Simulation summary

r²SCAN+rVV10 gives Au3TaTe4 (P-43m) an E_form of -0.19 eV atom⁻¹.

r²SCAN+rVV10 gives ZnIn3N4 (zinc indium nitride) (#215) an a-axis plasma frequency of 3.17 eV, an ωp,b of 3.17 eV, a ħω_p,c of 3.17 eV and a maximum plasma frequency over all directions of 3.17 eV.

r²SCAN with independent particles and G0W0's gap predicts that aluminum antimonate (#35) (gap: G0W0, wavelength: 589, thickness: 500) has a polarization anisotropy of the absorption onset of 0.03 eV, an α at λ = 589 nm of 0.00 per μm, a theoretical maximum solar cell efficiency for a film 500 nm thick of 0.8 % and an ion-clamped dielectric constant within the independent-particle approximation (IPA) of 3.32.

r²SCAN gives MnNiAs (manganese nickel arsenide) (#189) a crystal density of 7.63 g/cm³, a formation energy with respect to competing phases of 18 meV per atom, a cohesive energy (E_coh) of 3.98 eV atom⁻¹ and a N(EF) of 0.37 per eV per atom.

r²SCAN predicts that barium disulfide (#15) has a shear modulus G of 14 GPa and an elastic modulus of 38 GPa.

r²SCAN+U predicts that the (110) surface of CsCuO (Cmcm) has a specific surface energy of 0.18 J/m^2.

r²SCAN+rVV10 gives TlCrSnS4 (thallium chromium tin sulfide) (#6) a volume of 24.2 Å³/atom.

r²SCAN predicts that cubic Sc2O3 (Ia-3) has a net spin moment of 0.00 μB/atom.

Boltzmann transport at a constant relaxation time (r²SCAN's bands fitted to HSE06's, with spin-orbit coupling) gives Pb6Bi4SnTe11Se2 (#2) (temperature: 600, bands: hse06) an undoped Seebeck coefficient at 600 K of -243 μV/K.

r²SCAN gives ZnGeTeO6 (#149) a crystal density of 6.19 g/cm³, a formation energy with respect to competing phases of 9 meV per atom and a cohesive energy (E_coh) of 4.17 eV atom⁻¹.

r²SCAN+rVV10 gives the (150) facet of YGe3 (yttrium germanide) (#63) a vacuum work function of 3.96 eV.

r²SCAN+rVV10 predicts that Mg3BiN (magnesium bismuth nitride) (#221) has a crystal density of 5.83 g/cm³, a formation energy with respect to competing phases of -30 meV per atom and a cohesive energy (E_coh) of 3.22 eV atom⁻¹.

r²SCAN gives Ti2Nb2CN3 (#166) (spin-orbit: if heavy) an ω_log (r2SCAN, with any SOC correction) of 26.4 meV, a clean-limit London penetration depth (r2SCAN, with any spin-orbit correction) of 46 nm, a ξ0 (clean limit, r2SCAN + any SOC correction) of 24 nm, a r2SCAN Fermi-surface spread of the superconducting gap Δk, including any spin-orbit correction of 41 % and an electron–phonon coupling constant times mean square phonon energy (r2SCAN, including any spin–orbit correction) of 1210 meV².

r²SCAN gives V7Fe9Sb8 (vanadium iron antimonide) (#216) a maximum on-site magnetic moment of 3.19 Bohr magnetons, a saturation magnetic polarisation Js of 0.19 T and a spin polarization ratio at the Fermi energy (absolute value) of 77 %.

r²SCAN gives Bi8SiF6 (I4mm) a volume of 25.6 Å³/atom.

HSE06+D3 gives BaCu2O4 (P4/mnc) a calculated minimum direct band gap of 3.37 eV, a calculated SOC-corrected band gap of 2.84 eV, a crystal density of 5.13 g/cm³ and a formation energy with respect to competing phases of 92 meV per atom.